Calculated properties

An O atom (neighbours Ga at 1.84 Å (which has 3 O), Ga at 1.87 Å (4 O), Ga at 1.94 Å (5 O); 2.93 Å from the defect) at an O vacancy with one H 2.5 Å away (charge 0; as H on metal; the missing O was bonded to 2 Ga and 1 Zn; the metals nearest to the vacant site are Ga at 1.7 Å, Ga at 1.8 Å, Zn at 2.4 Å, Ga at 2.9 Å and Ga at 3.1 Å) in amorphous Ga-Zn-O with Ga:Zn = 5:1 was studied in HSE06 on r2SCAN geometries (remark: not checked against measurements; a learned potential made the glass; this form is never the stable one in HSE06), where its contact hyperfine parameter for O-17 equals -38.7 MHz, its smallest-magnitude principal value of the ¹⁷O hyperfine tensor equals -27.4 MHz, its oxygen-17 principal hyperfine parameter A of intermediate magnitude equals -27.8 MHz and its principal ¹⁷O hyperfine coupling constant of largest magnitude equals -61.1 MHz.
Within LAK on r2SCAN geometries, an H atom (of a hydroxyl; nearest O at 0.997 and 1.69 Å; its O has Zn at 2.01 Å (which has 4 O), Zn at 2.10 Å (4 O), In at 2.15 Å (5 O)) at interstitial H (charge +1; as a hydroxyl; nearest metals Zn at 2.4 Å, Zn at 2.4 Å, Zn at 2.5 Å, Zn at 2.6 Å and Zn at 2.7 Å) in amorphous In-Zn-O with In:Zn = 1:5 (remark: such values missed their lab check, which had only other elements; a learned potential made the glass; includes a lasting rearrangement of the glass) is found to have a C_Q(²H) of 0.199 MHz and an asymmetry parameter η of the electric field gradient tensor of 0.04.
Within HSE06 on r2SCAN geometries, an O atom (bonded to 2 In and 1 Zn at 1.96 to 2.06 Å) in amorphous In-Zn-O with In:Zn = 1:2 (no defects, quench #5) (remark: such values missed their lab check; a learned potential made the glass) is found to have a ¹⁷O quadrupolar coupling constant C_Q of 4.53 MHz.
SiH4 adsorbed on Si-terminated MnP-type RhSi(011) (axes b < a < c) precovered with 15.2 Si per nm² (1.58 nm² cell) was studied in r2SCAN+rVV10//rev-vdW-DF2 (remark: the same calculation in rev-vdW-DF2 missed its lab check on clean surfaces; it binds differently on the clean surface), where its ΔΔE_ads vs. clean surface (positive = weaker binding) equals 0.23 eV.
tetragonal P42/nmc HfO2 with Sc substituting 12.5% of the cation sites and charge-compensating vacancies on 3.12% of the O sites (Hf28Sc4O62 SQS supercell, one configuration, matched to the polar phase's (111) plane at +2% biaxial strain, own lowest-energy orientation) was studied in r2SCAN+rVV10 (remark: the tetragonal cell is distorted, and is tetragonal only on average), where its mean bond length around Sc equals 2.138 Å.
Within ωB97M-V//ωB97X-D3(BJ), the gas-phase reaction Al(CH3)3 + HOSiH2OSiH2OH → Al(OSiH2OSiH2OH)(CH3)2 + CH4 (path: direct proton transfer from the second OH; second reactant: a molecular model of a pair of neighbouring silanols; surface modeled: silica) (remark: not checked against measurements) is found to have a ΔH‡(298 K) relative to separated reactants on the singlet surface of -31.3 kJ/mol.
The reaction Si-N + H2S → Si-SH + H-N of one molecule with one Si-N bond in a-SiOCN (11 at.% H, Si40O40N18C10H14 supercell) (IS, molecule in place beside a typical 1.81 Å Si–N bond, Si site with 2 O and 2 N, leaving N bonded to 3 Si at 106° and 127° to the bond) was studied in r2SCAN+rVV10 (remark: the glass is a bond-switching model), where its distance of the departing nitrogen atom from the attacked silicon atom equals 1.80 Å, its r(Si_attacked–S_molecule) equals 4.57 Å, its distance between the S of the molecule and the transferred H equals 1.34 Å and its N(leaving)–H(transferred) distance equals 4.92 Å.
Within harmonic transition-state theory on r2SCAN+rVV10//rev-vdW-DF2, the Si2H6* → SiH3SiH2* + H* step on Si-terminated t-WSi2(112) at a N(CH3)2 precoverage of 4.0 nm⁻² (1.24 nm² of surface per periodic cell) (remark: the same calculation in rev-vdW-DF2 missed its lab check on clean surfaces' barriers) is found to have a log10(k_f/s⁻¹) at 200 °C of 5.3, a log10(k_f/s⁻¹) at 300 °C of 6.3, a log10(k_f/s⁻¹) at 400 °C of 7.1, a log10 k_b (s⁻¹ per site, unit coverages) at 300 °C of 0.9 and a base-10 logarithm of the reaction probability per incident gas molecule at 300 °C, if not blocked by the layer of -6.2.
The titanium-carbon pair (Ti_Si–C_i) in 4H-silicon carbide (4H polytype, charge -1, spin 1/2, on the quasi-cubic site of Si, about Cs symmetry, nucleus: Si with 4 C at 1.80 to 1.90 Å, 2.62 Å from the atom with the most spin, mean of 2 alike) was studied in DD-PBE0 on HSE06 geometries, where its net unpaired spin inside the atomic Voronoi polyhedron equals 0.046 electrons.
Within harmonic transition-state theory on RPBE//rev-vdW-DF2, the HfSi(210) surface reaction SiCl2F2* → SiCl2F* + F* (Si-terminated slab, cell edges b < c < a) (remark: DFT didn't follow the whole path) is found to have a log10 k_b (s⁻¹ per site, unit coverages) at 300 °C of -4.0 and a log10 of the reactive sticking probability at 300 °C of -9.7.
Within r2SCAN+rVV10, the etch step (*Ge)(*Si)Ge(OH)2 + H2O(g) → (*Ge)Ge(OH)3 + *SiH (H2O breaking the Ge-Si back bond; once the site has reacted with 1 H2O) on Si0.5Ge0.5(100)-(2×1), with one H on each dimer atom (at the Ge that starts bonded to O at 1.79, O at 1.80, Si at 2.40 and Ge at 2.44 Å, whose 2.40 Å bond breaks, 1.22 nm² cell) (remark: one random arrangement of the alloy) is found to have a zero-point vibrational energy (ZPVE) correction to the barrier height from the adsorbed state of -0.05 eV, a ZPE correction to the transition-state energy relative to the separated reactants of 0.06 eV, a ZPE correction to E_ads (before reaction) of 0.11 eV and a zero-point energy correction to the reaction energy relative to the separated reactants of 0.00 eV.
The reaction N-AlMeCl* + NH2 → N-AlCl(NH2)* + Me (ligand's substitution by a radical; following N-H* + AlMe2Cl → N-AlMeCl* + CH4; the grafted Al is bonded to one N and one NH2 of the surface) on (10-10)-oriented AlN functionalized with a single NH2 at every surface Al site and a single H at every surface N site (calculated in a cell of 0.93 square nanometers) was studied in transition-state theory on RPBE//r2SCAN+rVV10 (remark: not checked against measurements), where its log10 of the barrier-crossing rate in s⁻¹ per vacant site from the gas phase at 100 °C and 1 Torr equals -12.6, its log10 of the barrier-crossing rate in s⁻¹ per vacant site from the gas phase at 200 °C and 1 Torr equals -9.4, its log10 of the barrier-crossing rate in s⁻¹ per vacant site from the gas phase at 300 °C and 1 Torr equals -7.2 and its log10 of the barrier-crossing rate in s⁻¹ per vacant site from the gas phase at 400 °C and 1 Torr equals -5.7.
Within HSE06, ZrO2:(Ca,Ta) in the polar Pca2₁ phase, on 6.25% and 12.5% of cation sites respectively (no applied stress, random alloy modelled by one Zr26Ta4Ca2O64 SQS, single-domain, axis convention: 1 the longest axis, 3 parallel to P on the fluorite-referenced branch) (remark: not checked against measurements) is found to have a C44 of 82 GPa, a C55 of 69 GPa and a C66 of 109 GPa.
Within r2SCAN+rVV10 on r2SCAN geometries, an Mo atom inserted into amorphous Y2O3 (+3 charge state, average over supercells) (remark: not checked against measurements; a learned potential made the glass; a lower path may be missing; the glass settles at the lowest site, which raises the barrier) is found to have an E_m for migration 10 Å away from the lowest-energy site of 4.53 eV.
Randomly placed Zn atoms on Al sites in Al3Sc [Pm-3m] (5.8 per 100 lattice sites, or 8% of the Al sites) was studied in PBEsol, where its typical nearest-neighbour Zn–Zn separation equals 3.26 Å, its typical distance d(Zn–Sc) to the closest Sc atom equals 2.88 Å, its typical distance d(Zn–Al) to the closest Al atom equals 2.83 Å, its typical nearest-neighbour Sc–Sc separation equals 4.05 Å, its typical distance d(Sc–Al) to the closest Al atom equals 2.87 Å and its typical nearest-neighbour Al–Al separation equals 2.86 Å.
The etch step (*O)2SiF2 + F(g) → (*O)SiF3 + *O• (F• breaking the Si-O back bond, from the Si side) on amorphous-phase SiO2, θ(F) = 4.1 nm⁻² (Si site with initial d(Si–F) = 1.56, 1.58 Å and d(Si–O) = 1.60, 1.61 Å, 1.45 nm² supercell) was studied in HSE06-D3(BJ)//r2SCAN+rVV10 (remark: this method missed its lab check on barriers; one patch of a glass that a learned potential made; one site of one small amorphous model; semilocal DFT tends to lower or remove radicals' barriers; the surface is metastable, as it has a lower form), where its E_a from the adsorbed state equals 0.18 eV, its transition-state energy vs. reactants at infinite separation equals 0.02 eV, its E_b,rev equals 0.35 eV and its E_a,overall (largest rise from any state to a later one) equals 0.18 eV.
the vapor-phase ligand metathesis of ScBr3 with Al(C2H5)3 giving Sc(C2H5)Br2 and Al(C2H5)2Br was studied in ωB97M-V//ωB97X-D3(BJ) (remark: not checked against measurements), where its ΔH_rxn at 298 K equals 16.0 kJ/mol, its Δ_rG(100 °C, 1 bar) equals 9.6 kJ/mol, its Δ_rG(200 °C, 1 bar) equals 7.6 kJ/mol, its Δ_rG(300 °C, 1 bar) equals 5.6 kJ/mol and its Δ_rG(400 °C, 1 bar) equals 3.5 kJ/mol.
The removal of one surface atom as AsBr3(g) on initially bare GaAs(110), after adsorbing 3.0 Br per nm² (1.35 nm² cell) was studied in r2SCAN+rVV10 (remark: not checked against measurements; a rebuilt layer, which a real surface needn't reach; an upper bound), where its removal energy at the easiest site found, with any ligands taken from the surface equals 4.87 eV.
Within optB88-vdW//rev-vdW-DF2, Si3H8* → SiH3SiHSiH3* + H* on Co/Si-terminated CoSi(100) with 3.4 preadsorbed CO per nm² (1.17 nm² of surface per periodic cell) (remark: the same calculation in rev-vdW-DF2 missed its lab check on clean surfaces' barriers; an adsorbate has partly split; the barrier may be too low, as DFT didn't follow the whole path) is found to have an activation energy of the reverse reaction from the separately adsorbed products of 1.01 eV.
Within r2SCAN, Sb impurity in tantalum carbide [Fm-3m] (chemical potentials bounded by the elemental phases or spontaneous vacancy formation, competing compounds not considered) (remark: this method missed its lab check; may not be converged with the cell's size; this route is in doubt) is found to have an activation energy for C-vacancy-mediated diffusion at equilibrium under Ta-rich conditions, referenced to the most stable site of 5.83 eV and a C-rich equilibrium activation enthalpy of diffusion via V_C, with its most stable site as the zero of energy of 7.72 eV.
Within DD-r2SCAN, the magnesium-sulfur pair (Mg_In–S_P) in zinc-blende indium phosphide (ground-state structure at each charge state q) is found to have a lowest eigenvalue of the elastic dipole tensor in charge state 0 (positive for lattice expansion) of -1.4 eV, a median of the three elastic dipole tensor eigenvalues for the defect with charge 0 (positive when the crystal tends to expand) of -1.1 eV and a P_1 in the 0 charge state (elastic dipole principal values ordered P_1 ≥ P_2 ≥ P_3, positive for dilatation of the crystal) of -1.1 eV.
Within HSE06 on r2SCAN geometries, an In atom (bonded to 5 O; to 4 O without the defect; 3.77 Å from the defect) at an O vacancy holding one H (charge -1; as H on metal; the missing O was bonded to 3 In and 1 Zn; nearest metals In at 1.8 Å, In at 2.3 Å, Zn at 2.7 Å, In at 3.7 Å and In at 3.8 Å) in amorphous In-Zn-O with In:Zn = 2:1 (remark: such values missed their lab check, which had only other elements; a learned potential made the glass; it may ionize in a larger cell; metals trap two of the electrons, and in HSE06 such forms are almost never as stable as charge +1) is found to have a ¹¹⁵In NQCC (C_Q) of -320 MHz.
The lanthanum-titanium pair (La_Zr–Ti_Hf) in HZO [Pc] (polar orthorhombic phase, Hf and Zr in alternate (001) planes, charge 0, spin 1/2, about C1 symmetry, nucleus: O with 2 Zr at 2.05 to 2.18 Å and 1 Hf at 2.11 Å, 2.62 Å from the atom with the most spin) was studied in HSE06 (remark: a lower, rearranged state exists), where its smallest-magnitude principal value of the ¹⁷O hyperfine tensor equals 0.40 MHz, its oxygen-17 hyperfine interaction tensor eigenvalue with the middle absolute value equals 0.64 MHz, its ¹⁷O principal hyperfine coupling constant (largest in magnitude) equals -21.6 MHz and its core-polarization contribution to the ¹⁷O isotropic hyperfine coupling constant equals 6.18 MHz.
H interstitial close to the Si(001)/Al2O3 interface (0.5 Å into the amorphous Al2O3 from interface 1, the upper (001) face of Si against Al2O3, bonded to 1 O at charge +1, bonded to 1 Al at charge -1) was studied in HSE06 (remark: one site in one model; a metastable level; its rebonding leaves an atom further out short of a bond; this method missed its lab check), where its trap energy E_T − E_V for the 0/-1 transition, referenced to the Si valence band equals 0.94 eV, its CTL (0/-1) depth below the Si CBM equals 0.18 eV, its Fermi level above the amorphous Al2O3 VBM at which charge states 0 and -1 have equal formation energy equals 3.17 eV and its (0/-1) charge transition level below the CBM of amorphous Al2O3 equals 2.27 eV.
gaseous MoCl5(OH) (name: pentachloro(hydroxo)molybdenum) was studied in binary-encounter-Bethe (BEB) theory on Hartree-Fock orbitals with an ωB97M-V threshold (remark: not checked against measurements), where its Maxwell-averaged electron ionisation rate coefficient ⟨σv⟩ at T_e = 2 eV equals 3e-16 m³/s.
Within HSE06, the hafnium-nitrogen pair (Hf_Zr–N_O) in monoclinic zirconia (charge 0, spin 1/2, on the O site with 3 Zr at a mean 2.09 Å, about C1 symmetry, nucleus: O with 1 Hf at 2.04 Å and 2 Zr at 2.08 to 2.16 Å, 2.82 Å from the atom with the most spin) (remark: this charge is never the stable one) is found to have a ¹⁷O Fermi contact term of -8.62 MHz, an electron–nuclear dipolar coupling constant T for ¹⁷O (A∥ = A_iso + 2T) of -4.97 MHz, an oxygen-17 quadrupole coupling constant (QCC) of -0.77 MHz, a η_Q of 0.33, a net unpaired spin inside the atomic Voronoi polyhedron of 0.029 electrons and a PAW-sphere s spin population of the atom of 0.001 electrons.
A C atom (in a molecule with no bond to the surface; bonded to 2 H and 2 C; one of 2 alike) of intact adsorbed trimethyl(pyrrolidino)silane on Ru(0001) with one fcc-bound H atom per top-layer Ru atom (adsorbate coverage of 0.99 per nm²) was studied in PBEsol ΔSCF on r2SCAN+rVV10 geometries (remark: its lab check passed, but had no case like this), where its C 1s core-level binding energy (CLBE, Fermi-level reference, aligned to one measured peak) equals 284.36 eV.
A Zn atom (bonded to 4 O; 3.84 Å from the defect) at an O vacancy (charge 0; the missing O was bonded to 3 In and 1 Zn; nearest metals In at 2.1 Å, Zn at 2.1 Å, In at 2.1 Å, In at 2.4 Å and In at 3.8 Å) in amorphous In-Zn-O with In:Zn = 5:1 was studied in r2SCAN (remark: such values missed their lab check; a learned potential made the glass; it may ionize in a larger cell), where its C_Q (e²qQ/h) of ⁶⁷Zn equals -22.1 MHz and its asymmetry parameter η of the electric field gradient tensor equals 0.89.
Within HSE06+D3(BJ), an O vacancy near the interface between amorphous HfO2 and monolayer WSe2, HfO2 on top (interface 1, depth 5.2 Å into a-HfO2, 4 hafnium neighbors) (remark: one site in one model; shallow levels aren't counted; a nearby site is lower; a lower state of another sort isn't counted; a lower structure may be missing) is found to have a stable charge state with the Fermi level at the VBM of monolayer WSe2 of 2 e and a thermodynamically stable charge state q at E_F = E_c of monolayer WSe2 of 0.00 e.
A C atom (in C10H14InO4; bonded to 3 H and C; one of 4 alike) of the adsorbed product of the step O-H* + In(acac)3 → O-In(acac)2* + Hacac on hydroxyl-covered wurtzite-type ZnO(0001) bearing 5.6 bridge-bonded OH groups per square nanometer (adsorbate coverage of 0.92 per nm²) was studied in HSE06 ΔSCF on r2SCAN+rVV10 geometries (remark: its lab check passed, but had no case like this; the slab has an unscreened polarization field; the slab's own field lowers the top's lines by roughly 0.2 eV against the substrate's; the product may have lower forms), where its BE(C 1s) relative to E_vac of the surface prior to adsorption (single-line experimental calibration) equals 289.17 eV.
The recoil ejection of HfF5 from the surface of rearranged form of amorphous HfO2 with F, then modified (O replaced by 2 F: 3.3 per nm²) (kick along the outward normal to the group HfF5 as a whole with ligands that it shared with its neighbours, which has 1 Hf-O, 1 Hf-F and 4 F-Hf bonds to the surface and whose Hf lies 2.21 Å below the highest atom, 1.19 nm² cell at 0 K, one trajectory after a recoil of 15.99 eV) was studied in r2SCAN molecular dynamics (remark: may be off, as the trajectory didn't conserve energy well; a learned potential made the glass), where its change in HfF5 height from 0 to 141.78 fs equals 3.52 Å, its change in HfF5 height from 0 to 167.52 fs equals 4.03 Å, its change in HfF5 height from 0 to 194.36 fs equals 4.54 Å, its change in HfF5 height from 0 to 221.36 fs equals 5.05 Å, its change in HfF5 height from 0 to 248.36 fs equals 5.55 Å and its change in HfF5 height from 0 to 274.94 fs equals 6.03 Å.
Si2Cl6 adsorbed on the hydroxylated (010) surface of β-Ga2O3 bearing 5.8 terminal OH/nm² and 5.8 bridging OH/nm² (molecular adsorbate, areal density 0.73 nm⁻²) was studied in rev-vdW-DF2//r2SCAN+rVV10 (remark: not checked against measurements; partly dissociated, with a bond stretched by over 18%; at best metastable, as a reacted form is lower in r2SCAN+rVV10; a bond of the surface opens), where its binding energy to the surface (negative if bound) equals -0.99 eV.